Calculated properties

Formula; Symmetry; System; Method; Remark; Result
luzonite (Cu3AsS4); -; Ge on the As site, 1 in 4; HSE06 hybrid DFT; doubtful: it includes the strain energy of another functional's geometry; ΔE_sub -0.70 eV
NbPt6Ni2; C2/m; -; r2SCAN+rVV10; -; average volume per atom 14.3 A^3/atom
NbRh8; I4/mmm; (001) surface, 3.8 Å film; DFT (PBEsol); -; surface formation energy 2.83 J/m²
CsKSiH6; F-43m; -; DD-PBE0; -; "calculated largest energy gap near the Fermi level 4.682 eV; calculated HOMO-LUMO energy gap ΔEHL 4.682 eV"
Sc3Zn7Ga2; C2/m; -; HSE06 hybrid DFT; -; D(E) averaged from about 0.4 eV below to about 0.4 eV above EF 0.487 states/eV per atom
BaPdP; I41md; (100)-oriented surface, 8.7 Å film; r2SCAN meta-GGA; -; work function 2.66 eV
Al5P4Sb; Cm; -; HSE06 hybrid DFT; -; heat of formation -0.61 eV per atom
CuBSSe; Cc; (010) surface, 3.6 Å film; HSE06 hybrid DFT; -; surface formation energy 0.17 J/m²
Ru2Ni3Al5; Cmmm; (100)-oriented surface, 4.1 Å film; r2SCAN meta-GGA; -; D(E) averaged from about 0.2 eV below to about 0.2 eV above EF 0.686 states/eV per atom
Fe3GeTe2; P63/mmc; 2D slab, 1 layer; r2SCAN+rVV10; -; work function 4.65 eV
ZrCo5; F-43m; -; LAK; -; "D(E) averaged from about 0.4 eV below to about 0.4 eV above EF 0.907 states/eV per atom; spin polarisation near the Fermi level -55.24 %; largest on-site spin moment 1.991 μB"
HfZr2S6; P-31m; 2D slab, 2 layers; HSE06+D3; -; cleaving energy 0.25 J/m²
Ru3FeGa2; P4/mmm; Ge substituting for Ga, 1 in 8; r2SCAN meta-GGA; -; ΔE_sub 0.07 eV
NpRh3; R-3m; -; DFT-LDA; -; "D(E) averaged from about 0.4 eV below to about 0.4 eV above EF 2.080 states/eV per atom; spin polarisation near the Fermi level 62.09 %; largest on-site spin moment 1.958 μB"
Pt2Te; C2/m; Pb substituting for Pt (8-fold site), 1 in 24; DFT (PBEsol); -; D(E) averaged from about 0.4 eV below to about 0.4 eV above EF 0.463 states/eV per atom
TiCo2Pt; P42/mmc; neutral vacancy on the Co sublattice (site 2 of 2), 32-atom cell, from the pure elements; r2SCAN meta-GGA; doubtful; E_f 1.65 eV
Mg3V2O8; Cmce; Pt on the vanadium site, 1 in 4; PBEsol+SOC; -; "total spin magnetic moment of the cell 0.970 μB; largest on-site spin moment 0.401 μB; maximum absolute m_orb over all atomic sites 0.219 μB"
GeSi4; I41/amd; (001)-oriented surface, 6.8 Å film, hydrogen-capped; HSE06+BSE; -; lowest direct exciton binding energy 0.549 eV
Cu2ZnSnSe4; I-42m; Mn on the Cu site, 1 in 8; DFT-LDA; doubtful: it includes the strain energy of another functional's geometry; ΔE_sub 0.53 eV
Sr3Cu2Ge3; Cmcm; -; r2SCAN meta-GGA; -; average volume per atom 24.6 A^3/atom
Ba4Pb2HfO8; I4/mmm; -; SevenNet-0 (machine-learned potential); -; ΘD (elastic) 267.4 K
Ga3BAs4; P1; neutral vacancy on the As sublattice (site 1 of 4), 32-atom cell, from the pure elements; r2SCAN+D3(BJ); doubtful: it includes the strain energy of another functional's geometry; E_f 3.18 eV
Zr10Mo10B2C13; P-1; close pair; r2SCAN meta-GGA; doubtful: the cells may differ in a second way, such as a distortion that only some of them made, so their differences needn't come from the stated change; energy change ΔE on forming the pair from isolated defects -0.005 eV
Sn2Ge7C3; Cm; -; DFT (PBEsol); doubtful: it relaxed to a cell whose proportions differ from the given one's by over 8%; D(E) averaged from about 0.4 eV below to about 0.4 eV above EF 0.089 states/eV per atom